vacancy-compensated Cd-doped Hf0.5Zr0.5O2 in the antipolar Pbca structure, 9.38% Cd on cation sites, 4.69% V_O on O sites, zero pressure, one Zr15Hf14Cd3O61 SQS; r²SCAN+rVV10; effective number of nearest neighbors of Cd: 5.8; average length of bonds to Cd: 2.293 Å; effective number of nearest neighbors of Hf: 6.6; average length of bonds to Hf: 2.122 Å; effective number of nearest neighbors of Zr: 6.6; average length of bonds to Zr: 2.146 Å
tetragonal (P42/nmc) HfO2 with Cd on 3.12% of the cation sites and compensating vacancies on 1.56% of the O sites, stress-free, one quasi-random Hf31CdO63 cell; r²SCAN+rVV10; effective number of nearest neighbors of Cd: 6.1; average length of bonds to Cd: 2.297 Å; effective number of nearest neighbors of Hf: 6.5; average length of bonds to Hf: 2.133 Å; effective number of nearest neighbors of O: 3.3; average length of bonds to O: 2.135 Å
Cd-substituted m-phase ZrO2 (P21/c) with a Cd cation fraction of 9.38% and a compensating O-vacancy fraction of 4.69%, zero pressure, one Zr29Cd3O61 SQS; r²SCAN+rVV10; effective number of nearest neighbors of Cd: 5.6; average length of bonds to Cd: 2.270 Å; effective number of nearest neighbors of Zr: 6.4; average length of bonds to Zr: 2.132 Å; effective number of nearest neighbors of O: 3.4; average length of bonds to O: 2.140 Å